Calculated properties

According to DFT-HSE06, BaGe4O9 (P321) has a heat of formation of -1.98 eV/atom.
According to DFT-r2SCAN, K3Mg2F7 (I4/mmm) has a crystal density of 2.99 g/cm³, a formation energy with respect to competing phases of 0 meV atom⁻¹ and an atomisation energy per atom of 4.48 eV/atom.
At the RPA, on RPBE's structures level, the (1 0 1) surface plane of Mo2Si (I4/mcm) (sites: 1) shows a hydrogen adsorption energy in the random phase approximation of -0.63 eV.
According to r²SCAN+rVV10, BiCuSe2 (Pnma) has a magnetic moment per atom of 0.00 μ_B/atom.